Calculated properties

Crystal; Symmetry; Functional; Remark; Result
MgP2O6; P-31m, No. 162; r2SCAN+D3(BJ)-ATM; -; reciprocal of the direction-averaged inverse hole effective mass 2.642 mₑ
ordered Zn1.5Cd0.5OSe; C2, No. 5; r2SCAN+D3(BJ)-ATM; -; reciprocal of the direction-averaged inverse hole effective mass 1.901 mₑ
RbCaSbI6; P312, No. 149; GGA-PBEsol; doubtful; reciprocal of the direction-averaged inverse hole effective mass 5.729 mₑ
ScAgSnS3; Cmc2_1, No. 36; r2SCAN meta-GGA; -; "reciprocal of the direction-averaged inverse hole effective mass 0.622 mₑ; max. Γ phonon freq. (computed cell) 348.0 cm-1"
Pb5ZnSe6; C2/m, No. 12; r2SCAN meta-GGA; -; reciprocal of the direction-averaged inverse hole effective mass 0.348 mₑ
K2ThSnSe3S; Pm, No. 6; r2SCAN+D3(BJ)-ATM; -; reciprocal of the direction-averaged inverse hole effective mass 0.592 mₑ
CsCdAs; C2/m, No. 12; TASK; doubtful; reciprocal of the direction-averaged inverse hole effective mass 0.530 mₑ
YInSe2; R3m, No. 160; DFT-LDA; -; reciprocal of the direction-averaged inverse hole effective mass 0.229 mₑ
K2OsO2Br3Cl; Fmm2; DFT-LDA; doubtful; reciprocal of the direction-averaged inverse hole effective mass 1.788 mₑ
Ca4AsS2Cl; I4/mmm; r2SCAN+D3(BJ); -; reciprocal of the direction-averaged inverse hole effective mass 0.544 mₑ
ordered Zn0.4Cd0.6S0.6Se0.4; R3m, No. 160; OFR2; -; reciprocal of the direction-averaged inverse hole effective mass 0.327 mₑ
SrPbSn2O6; R3, No. 146; r2SCAN+rVV10; -; reciprocal of the direction-averaged inverse hole effective mass 1.581 mₑ
Rb3SeO4F; P-43m, No. 215; r2SCAN meta-GGA; doubtful; reciprocal of the direction-averaged inverse hole effective mass 3.734 mₑ
Sr4NBiO; I4mm, No. 107; r2SCAN+D3(BJ); -; reciprocal of the direction-averaged inverse hole effective mass 0.375 mₑ
NaBeAs; P-6m2; mTASK; -; reciprocal of the direction-averaged inverse hole effective mass 0.358 mₑ
CdInAlSe4; I-4; r2SCAN meta-GGA; doubtful; reciprocal of the direction-averaged inverse hole effective mass 0.405 mₑ
Al2STe2; Imm2, No. 44; WC; -; reciprocal of the direction-averaged inverse hole effective mass 0.510 mₑ
LiTlS; P4/nmm, No. 129; vdW-DF2; -; "reciprocal of the direction-averaged inverse hole effective mass 0.721 mₑ; Hill shear modulus 7.31 GPa; aggregate Young's modulus Y (VRH) 19.48 GPa; C11 52.62 GPa; C12 6.45 GPa"
Sr2CdP2; Cmc2_1, No. 36; MS0; -; reciprocal of the direction-averaged inverse hole effective mass 0.402 mₑ
Mg4GeSe5; I4/m, No. 87; DFT-LDA; -; reciprocal of the direction-averaged inverse hole effective mass 0.204 mₑ
BeZnGe2As4; I-4; GLLB-SC; -; reciprocal of the direction-averaged inverse hole effective mass 0.154 mₑ
Mg4Hg2Se2TeS3; C2; WC; -; reciprocal of the direction-averaged inverse hole effective mass 0.359 mₑ
Na3CuAgAuC6; Cm, No. 8; r2SCAN+SOC; -; "reciprocal of the direction-averaged inverse hole effective mass 1.142 mₑ; mixing energy relative to Na3Ag2AuC6 and Na3Cu2AuC6 in the C2/m structure 0.710 meV per atom"
Li3GaI4; I4/mmm, No. 139; HLE16; -; reciprocal of the direction-averaged inverse hole effective mass 0.353 mₑ
BiAsS3; Pmn2_1, No. 31; vdW-DF2; doubtful; reciprocal of the direction-averaged inverse hole effective mass 1.108 mₑ
YAlO3; Pmc21; r2SCAN meta-GGA; doubtful; reciprocal of the direction-averaged inverse hole effective mass 1.494 mₑ
KBiHf2O6; P4mm, No. 99; GGA-PBEsol; doubtful; reciprocal of the direction-averaged inverse hole effective mass 1.970 mₑ
InSn3C3N; Pm; DFT-LDA; -; reciprocal of the direction-averaged inverse hole effective mass 0.332 mₑ
GaVO4; I-4; GGA-PBEsol; doubtful; "reciprocal of the direction-averaged inverse hole effective mass 4.444 mₑ; ν (Hill average) 0.152"
Sr2Bi2O2Te3; C2/m; HISS; doubtful; reciprocal of the direction-averaged inverse hole effective mass 0.434 mₑ
ordered Mg0.5Hg0.5Te; P3m1, No. 156; SG4; -; "reciprocal of the direction-averaged inverse hole effective mass 0.127 mₑ; Hill shear modulus 11.54 GPa; aggregate Young's modulus Y (VRH) 31.48 GPa; C11 56.23 GPa; C12 33.76 GPa"
ordered Ga0.75Al0.25Sb0.5As0.5; Amm2, No. 38; mBEEF; -; "reciprocal of the direction-averaged inverse hole effective mass 0.080 mₑ; mixing energy relative to Ga3AlSb4 and Ga3AlAs4 in the Amm2 structure 37.62 meV per atom"